TiNi9Si2 (P4/mmm), (113) surface, no spin by r2SCAN → workfunction 5.03 eV
monoclinic molybdenum dioxide (P21/c), (010) surface plane by r2SCAN → workfunction 5.46 eV [measured: MoO2 (P21/c): work function 5.9 eV (photoemission spectroscopy)]